First-principles data

With SOGGA, we obtain for Mo replacing Cr in HfCrAs in P31m (1/9 substitution) a density of electronic states g(E) within roughly 0.4 eV on either side of the Fermi level of 0.713 states/eV per atom.